Simulation summary

* SnTe3O8 (space group Ia-3): r2SCAN, averaged at 300 K, over all directions average effective mass of holes 12.09 mₑ
* Ge2SeS (space group P21/m): r2SCAN+D4, without spin-orbit coupling, averaged at 300 K, over all directions average effective mass of holes 0.88 mₑ
* orthorhombic Ca2OBr2 (space group #72): r2SCAN, averaged at 300 K, over all directions average effective mass of holes 2.35 mₑ
* rhombohedral Cd2Hf2C3N8 (space group #166): r2SCAN, averaged at 300 K, over all directions average effective mass of holes 4.04 mₑ
* MgZnSi2As4 (space group I-4): r2SCAN, averaged at 300 K, over all directions average effective mass of holes 0.41 mₑ
* Li2GeS3 (space group Cmc21): r2SCAN, averaged at 300 K, over all directions average effective mass of holes 1.27 mₑ
* Mg4HfN4 (space group P-43m): r2SCAN, averaged at 300 K, over all directions average effective mass of holes 1.83 mₑ
* monoclinic NH4AlGeO4 (space group #9): r2SCAN, averaged at 300 K, over all directions average effective mass of holes 3.50 mₑ
* monoclinic InZn2OF5 (space group #4): r2SCAN+rVV10, averaged at 300 K average effective mass of holes 5.01 mₑ
* tetragonal SnIn2CaN4 (space group #121): r2SCAN, without spin-orbit coupling, averaged at 300 K average effective mass of holes 2.21 mₑ